DFT results

[r2SCAN] Zn5S2Te3 in R3m, -2.25% uniaxial strain along [1-100]: calculated smallest direct gap = 0.685 eV
[HSE06@PBE] In2GaAlO6 (indium gallium aluminum oxide) in No. 146: calculated smallest direct gap = 3.787 eV
[PBE] indium(I) chloride (InCl), two-dimensional (2D) nanosheet: calculated smallest direct gap = 2.808 eV
[revTPSS] Cu2InGaO4 (copper indium gallium oxide) in No. 10: calculated smallest direct gap = 0.605 eV
[r2SCAN] In3AlAs4 (indium aluminum arsenide) in No. 156: calculated smallest direct gap = 0.597 eV
[r2SCAN] Sn3SiO8 in No. 156: calculated smallest direct gap = 2.325 eV
[rev-vdW-DF2] LaLuTa2O8 (lanthanum lutetium tantalum oxide) in No. 5: calculated smallest direct gap = 4.162 eV
[PBE0] tin dioxide (SnO2) in No. 152: calculated smallest direct gap = 4.179 eV; vs measured: SnO2 (rutile, P42/mnm): band gap 3.5 eV